Computed values

cubic K₂LiRhF₆ [Fm3̄m, no. 225]; SevenNet-0 (machine-learned potential); shear modulus (Hill average) 16.04 GPa; Young's modulus (Hill average) 43.35 GPa; elastic constant C11 58.29 GPa; elastic constant C12 43.64 GPa; elastic constant C44 26.92 GPa; Poisson's ratio (Hill average) 0.351
monoclinic AlB₅N₆ [C2, no. 5], (100) facet, slab thickness = 4.0 Å; GGA-PBEsol; electron affinity 6.37 eV
rhombohedral ordered Ga₀.₅Al₀.₅P [R3̄m, no. 166], (112̄0) facet, slab thickness = 3.8 Å; HSE; mean distance to the nearest neighbour 2.242 Å; distance between the film's outermost nuclei 2.527 Å; shortest distance between two atoms 2.196 Å
tetragonal LiAgCl₂ [P4̄m2, no. 115], neutral Cl-site vacancy, calculated in a cell of 32 atoms; HSE; calculated widest gap near the Fermi level 1.969 eV; calculated gap between filled and empty levels 1.106 eV; net spin moment of the cell 1 μB; largest spin moment on one atom 0.145 μB
tetragonal LiAgAl₂Se₄ [I4̄2m, no. 121], substitutional Cd impurity at the Ag site, 1/5 substitution; GGA-PBEsol; calculated widest gap near the Fermi level 1.399 eV; calculated gap between filled and empty levels 0.000 eV
tetragonal Li₂MgTiO₄ [I4̄m2, no. 119]; GGA-PBEsol; lowest optical phonon at the zone centre (negative if imaginary) -112.9 cm⁻¹
tetragonal ordered ZnTe₀.₂₅Se₀.₇₅ [I4mm, no. 107]; r2SCAN+rVV10+SOC; calculated band gap 1.66 eV
perovskite potassium vanadium trifluoride, neutral F-site vacancy, calculated in a cell of 40 atoms; GGA-PBEsol (remark: not the ground state); net spin moment of the cell 24.93 μB; largest spin moment on one atom 2.231 μB
rhombohedral Gd₇RuI₁₂ [R3̄, no. 148]; r²SCAN (remark: doubtful: the cell isn't fully relaxed); shear modulus (Hill average) 9.38 GPa; Young's modulus (Hill average) 23.99 GPa; elastic constant C11 34.10 GPa; elastic constant C12 11.71 GPa
hexagonal Ti₆CuTe₂ [P6̄2m, no. 189], (101̄0) facet, slab thickness = 6.1 Å; HSE; calculated band gap 0.00 eV
tetragonal TaMoN [P4/nmm, no. 129]; optB88-vdW; density of states within about 0.4 eV of the Fermi level 0.292 states/eV per atom
tetragonal Pt₂Sn [I4/mmm, no. 139], (100) facet, slab thickness = 5.9 Å; HSE; density of states within about 0.2 eV of the Fermi level 0.412 states/eV per atom